Computed values

silver metasilicate (space group Cmcm) was studied in PBE, where its E_form equals -1.37 eV per atom.

Within PBE, MgFePd (space group Imma) is found to have an E_form of -0.20 eV per atom.